RuAsP (space group No. 31) was studied in r²SCAN, where its dNN(Ru–P) equals 2.34 Å and its dNN(As–P) equals 2.37 Å. Within HSE06, Y3BiRu4O14 (space group No. 166) is found to have a calculated VBM–CBM gap of 1.50 eV. Within r2SCAN shifted to the HSE06 gap, Th(AsO4)Cl (space group No. 12) is found to have an absorption threshold for vertical transitions at α = 1 μm⁻¹ of 6.06 eV, a calculated absorption threshold measured from the band-gap energy of 0.39 eV, an absorption threshold for vertical transitions at α = 10 μm⁻¹ of 6.59 eV, an absorption coefficient at 589 nm from direct transitions of 0.00 per μm and a limiting efficiency of a 0.5-micrometre-thick solar cell based on the direct absorption spectrum of 0.0 %. (NH4)2Fe(SO4)2·6H2O (space group No. 14) was studied in HSE06, where its calculated smallest direct band-gap energy Eg,dir equals 4.23 eV. Sr2MgGeN (space group No. 123) was studied in r²SCAN, where its Sr-4d N(EF) per eV per Sr atom equals 0.17, its Ge-4s N(EF) per eV per Ge atom equals 0.009, its Ge-4p N(EF) per eV per Ge atom equals 0.92 and its N-2p N(EF) per eV per N atom equals 0.21. Within r²SCAN, K3LiSiO4 (space group No. 14) is found to have an E_f of -2.33 eV per atom. TiPd6Cu (space group No. 123) was studied in r²SCAN, where its magnitude of the Cu quadrupole coupling constant equals 1.24 MHz and its position of the highest-frequency peak in the copper NQR spectrum equals 0.622 MHz. Within r²SCAN, Hf2Pd5Pt (space group Pbam) is found to have an intraband plasma frequency of 2.51 eV, a vF,rms of 5.94 ×10⁵ m/s, a ρλ of 55.5 ×10⁻¹⁶ Ω m², an ωp,min of 2.46 eV, a highest plasma frequency ωp in any direction of 2.54 eV and a best-axis ρλ of 53.2 ×10⁻¹⁶ Ω m². Within r2SCAN+rVV10, CsCeZnS3 (space group Cmcm) is found to have an average Bader charge of Cs of 0.82 e, an average Bader charge of Ce of 1.88 e, an average Bader charge of Zn of 0.85 e and an average Bader charge of S of -1.18 e. NbW2Se2S4 (space group R3m) was studied in r2SCAN+rVV10, where its bulk/shear modulus ratio equals 1.58, its longitudinal wave velocity equals 3.80 km s⁻¹, its S-wave velocity VS equals 2.23 km s⁻¹, its average speed of sound equals 2.47 km s⁻¹, its Debye temperature θD equals 274 K and its κ_min equals 0.64 W/(m K). BaSr5Au3 (space group No. 10) was studied in r²SCAN, where its cell volume per atom equals 42.9 Å³/atom. CaTlH (space group No. 129) was studied in r²SCAN, where its Im ε_inter at ħω = 0.5 eV equals 24, its Im ε_inter at ħω = 0.75 eV equals 14, its Im ε_inter at ħω = 1 eV equals 5.8, its Im ε_inter at ħω = 1.25 eV equals 5.7, its Im ε_inter at ħω = 1.5 eV equals 4.4 and its Im ε_inter at ħω = 2 eV equals 27.